Computed values

vdW-DF3-opt2 gives NaRb<sub>2</sub>P (space group P6<sub>3</sub>/mmc) an elastic stiffness constant C<sub>33</sub> of 21.94 GPa, an elastic stiffness constant C<sub>44</sub> of 10.23 GPa, a Poisson's ratio (Voigt–Reuss–Hill average) of 0.255, a longitudinal sound speed in the polycrystalline material of 3.221 km s⁻¹, a polycrystalline transverse sound velocity of 1.846 km s⁻¹ and a Debye temperature from elastic constants of 190.0 K.
r2SCAN meta-GGA predicts that CdNaBr<sub>3</sub> (space group R-3) has an elastic stiffness constant C<sub>33</sub> of 34.48 GPa, an elastic stiffness constant C<sub>44</sub> of 9.41 GPa, a Poisson's ratio (Voigt–Reuss–Hill average) of 0.339, a longitudinal sound speed in the polycrystalline material of 2.968 km s⁻¹, a polycrystalline transverse sound velocity of 1.464 km s⁻¹ and a Debye temperature from elastic constants of 158.9 K.
r2SCAN meta-GGA predicts that ReLiO<sub>4</sub> (space group I4<sub>1</sub>cd) has an elastic stiffness constant C<sub>33</sub> of 42.07 GPa, an elastic stiffness constant C<sub>44</sub> of 15.60 GPa, a Poisson's ratio (Voigt–Reuss–Hill average) of 0.331, a longitudinal sound speed in the polycrystalline material of 3.046 km s⁻¹, a polycrystalline transverse sound velocity of 1.531 km s⁻¹ and a Debye temperature from elastic constants of 208.8 K.
rVV10 predicts that Sb<sub>2</sub>Se<sub>2</sub>Te (space group R3m) has an elastic stiffness constant C<sub>33</sub> of 45.39 GPa, an elastic stiffness constant C<sub>44</sub> of 23.99 GPa and a Poisson's ratio (Voigt–Reuss–Hill average) of 0.257.
r2SCAN meta-GGA gives Nb10Pb7 (space group P-31m) an elastic stiffness constant C<sub>33</sub> of 134.9 GPa, an elastic stiffness constant C<sub>44</sub> of 51.73 GPa, a Poisson's ratio (Voigt–Reuss–Hill average) of 0.324, a longitudinal sound speed in the polycrystalline material of 3.941 km s⁻¹, a polycrystalline transverse sound velocity of 2.011 km s⁻¹ and a Debye temperature from elastic constants of 242.3 K.
DFT (PBEsol) predicts that Ga<sub>2</sub>PdPtSc<sub>2</sub> (space group P-6m2) has an elastic stiffness constant C<sub>33</sub> of 146.4 GPa, an elastic stiffness constant C<sub>44</sub> of 38.99 GPa, a Poisson's ratio (Voigt–Reuss–Hill average) of 0.320, a longitudinal sound speed in the polycrystalline material of 4.725 km s⁻¹, a polycrystalline transverse sound velocity of 2.430 km s⁻¹ and a Debye temperature from elastic constants of 317.3 K.
DFT (PBEsol) predicts that Pt<sub>5</sub>Nb<sub>3</sub> (space group P4/mmm) has an elastic stiffness constant C<sub>33</sub> of 416.4 GPa, an elastic stiffness constant C<sub>44</sub> of 134.4 GPa, a Poisson's ratio (Voigt–Reuss–Hill average) of 0.304, a longitudinal sound speed in the polycrystalline material of 4.956 km s⁻¹, a polycrystalline transverse sound velocity of 2.629 km s⁻¹ and a Debye temperature from elastic constants of 349.6 K.
HSE06 hybrid DFT gives BiCa<sub>4</sub>Se<sub>2</sub>Cl (space group I4/mmm) an elastic stiffness constant C<sub>33</sub> of 76.36 GPa, an elastic stiffness constant C<sub>44</sub> of 21.99 GPa, a Poisson's ratio (Voigt–Reuss–Hill average) of 0.229, a longitudinal sound speed in the polycrystalline material of 4.304 km s⁻¹, a polycrystalline transverse sound velocity of 2.553 km s⁻¹ and a Debye temperature from elastic constants of 276.2 K.